We ran DFT-r2SCAN on an In$_5$MgY$_6$(001) slab (Cmmm) (half a plane of MgIn$_2$ termination above 3 Y) and found that its E$_{vac}$ − E$_F$ is 3.77 eV.